Q: What does r²SCAN+rVV10 shifted to the HSE06 gap give for orthorhombic GeSe$_{2}$Sr (Pmn2$_{1}$)?
A: The RI at 589 nm (along a) is 3.81, the index of refraction along b at a wavelength of 589 nm is 3.33 and the refractive index at 589 nm for light polarized along c is 3.05.